Computed values

r²SCAN run on VMnSi4 (space group #123), spin-restricted finished: density = 5.08 g/cm3, cohesive energy of the solid = 4.72 eV atom⁻¹, density of states at the Fermi energy = 0.42 per eV per atom
DD-r2SCANH with spin-orbit coupling run on Ba3Si2B6O16 (space group #2) finished: excess of the smallest direct bandgap over the fundamental bandgap at the DD-r2SCANH level = 0.16 eV